First-principles data

WMoIr3Al7 (P312)
functional: MACE-MPA-0 (machine-learned potential)
Voigt–Reuss–Hill shear modulus: 68.61 GPa
E_Hill: 181.8 GPa
elastic modulus C11: 266.1 GPa
elastic modulus C12: 149.7 GPa
elastic modulus C13: 113.3 GPa
elastic modulus C33: 274.9 GPa